DFT results

| Compound | Symmetry | System | Theory | Result |
|---|---|---|---|---|
| ZrCaP$_2$O$_8$ | C2/m | - | MACE-MPA-0 (machine-learned potential) | formation energy from the elements -2.96 eV per atom |
| Ta$_2$Al$_2$Mg$_4$SeN$_7$ | Cm | closely spaced dopants | DFT (r2SCAN) | E$_{int}$ of the pair (< 0 for attraction) 0.507 eV |